Computed values

Formula, Symmetry, Case, Theory, Remark, Result
Mo3B2, "P4/mbm, no. 127", "H_{i} (q = 0) center, B-rich case, periodic cell with 30 atoms", PBE, -, E_f 0.94 eV
γ-SnF2, "P41212, no. 92", -, PBEsol, -, computed smallest direct gap 3.660 eV
(001) face-centered cubic Ir surface, -, d_slab = 13.4 Å, LDA, doubtful: it includes the strain energy of another functional's geometry, surface energy per unit area 3.95 J/m2
CoAg, "P-6m2, no. 187", -, PBEsol, -, V/N 13.8 Å^3/atom